a-InGaZnO (In:Ga:Zn = 1:4:1), O atom (bonded to 1 In and 2 Ga; 3.83 Å from the defect) at interstitial H (charge -1; as H on metal; nearest metals In at 1.7 Å, Ga at 2.6 Å, In at 2.7 Å, Ga at 2.8 Å and Zn at 2.8 Å)
functional: r2SCAN
remark: not checked against measurements; a learned potential made the glass; usually not the lowest form at this charge; without the cell's charged background, about 0.2 eV higher per unit of positive charge; with the core hole its sign may differ
initial-state O 1s binding-energy shift (relative to its element's mean in the defect-free film): 0.16 eV
initial-state O 1s binding-energy shift (relative to the same atom without the defect): -0.07 eV